Mn1 Os1 (P-6m2) | r2SCAN meta-GGA | bulk modulus 211 GPa
Cu3 Ti2 (I4/mmm) | r2SCAN meta-GGA | bulk modulus 147 GPa
Co2 Fe9 (C2/m) | r2SCAN meta-GGA | bulk modulus 187 GPa
cubic silicon diphosphide | r2SCAN meta-GGA | bulk modulus 120 GPa [experiment: SiP2 (phase not stated): bulk modulus = 128.4 GPa (298 K)]
Fe1 La2 Li1 O6 (R-3) | r2SCAN+U | bulk modulus 128 GPa
yttrium scandate (YScO3) (Ibca) | r2SCAN meta-GGA | bulk modulus 162 GPa
Ga1 N2 Ti3 (P6_3/mmc) | r2SCAN meta-GGA | bulk modulus 196 GPa
Ca1 N4 Th3 (Pm-3m) | r2SCAN meta-GGA | bulk modulus 170 GPa
Pb2 Sn1 Sr1 Te4 (P4/mmm) | r2SCAN meta-GGA | bulk modulus 40 GPa
Mn2GaC MAX phase | r2SCAN meta-GGA | bulk modulus 165 GPa
tapiolite iron(II) tantalate | r2SCAN meta-GGA | bulk modulus 206 GPa
K4 P2 Zn1 (R-3m) | r2SCAN meta-GGA | bulk modulus 19 GPa
Cd2Ge2Sb3N (C2) | r2SCAN meta-GGA | bulk modulus 58 GPa
Mg2 N3 V1 (Cmc2_1) | DFT (PBEsol) | bulk modulus 121 GPa
Rh4 Si3 Sr1 (P4/mmm) | r2SCAN meta-GGA | bulk modulus 103 GPa
boron carbide (B4C) (Cm) | r2SCAN+rVV10 | bulk modulus 248 GPa [experiment: B4C (R-3m): bulk modulus = 253.7 GPa (298 K)]
As2 Pd2 Sr1 (I4/mmm) | r2SCAN meta-GGA | bulk modulus 90 GPa
TiV2O4 (Imma) | r2SCAN+U | bulk modulus 190 GPa
Fe4 Sc1 Zr1 (F-43m) | r2SCAN meta-GGA | bulk modulus 131 GPa
Co8 Ge1 (I4/mmm) | r2SCAN meta-GGA | bulk modulus 191 GPa
Al1 Co3 Mn2 (Cmmm) | r2SCAN meta-GGA | bulk modulus 197 GPa
Al1 Cu2 In1 S2 Se2 (P1) | r2SCAN meta-GGA | bulk modulus 73 GPa
La4 Mg1 Mo2 O12 (P-1) | r2SCAN+U | bulk modulus 145 GPa
Fe1 Sb1 Te1 (P2_1/c) | r2SCAN meta-GGA | bulk modulus 72 GPa